According to B3LYP-D4/C-PCM with 12 explicit outer waters, aqueous-phase [Mn(OH)(H<sub>2</sub>O)<sub>5</sub>]+ (total spin 5/2 in an octahedral environment) has a mean Mn–O(hydroxido) bond length of 2.114 angstrom, a mean bond length ⟨Mn–O<sub>w</sub>⟩ of 2.257 angstrom, an average hydrogen-bond number ⟨N<sub>HB</sub>⟩ (donor: solute, acceptor: outer waters) of 10.3 and an average number of HBs accepted from the outer solvating waters of 4.7.